Calculated properties

Compound & Symmetry & Case & Method & Result \\
\hline
YTa3N6 (yttrium tantalum nitride) & No. 11 & arsenic incorporated on the nitrogen sublattice (As_N) (site 6 of 6), 1 out of 24 & HSE06 & length of lattice vector a 8.598 Å; unit-cell edge length b 3.172 Å; avg. dopant–NN distance (5 neighbors) 2.579 Å \\
intermetallic Ti5Sn3 & No. 193 & lutetium incorporated on the titanium sublattice (Lu_Ti) (8-fold site), 1 out of 20 & r2SCAN & length of lattice vector a 8.076 Å; unit-cell parameter c 5.483 Å; avg. dopant–NN distance (8 neighbors) 2.893 Å; lattice volume change on a per-atom basis 1.976 % \\